Ta2CN (P-6m2) (uniaxial [0001] strain of +2.4%) was studied in SevenNet-0 (machine-learned potential) (remark: without LO-TO splitting), where its highest Γ-point phonon frequency equals 590 1/cm.